First-principles data

Formula  Case  Theory  Remark  Bond length Ru-O [Å]  Shortest bond length Ru-Ru [Å]  Longest bond length Ru-Ru [Å]  Bond length Ru-C (to the adsorbate) [Å]
Ru(0001), with a quarter layer of O in hcp hollows (2×2)  surface Ru atom (bonded to O and 9 Ru, and to C of the adsorbate; 1.0 Å below the adsorbate-free surface's top heavy atom) beside the adsorbed product of the step Ru(EtCp)2 → Ru(EtCp)* + EtCp*, coverage 0.99 per nm²  r2SCAN+rVV10  the product may have lower forms  2.13  2.68  2.82  2.15